First-principles data

crystal; space group; functional; mean atomic volume [Å³/atom]
B19 RhMo; -; PET-MAD-S 1.6 (machine-learned potential); 14
InNi2Ti3; P4/mmm, No. 123; SOGGA11; 16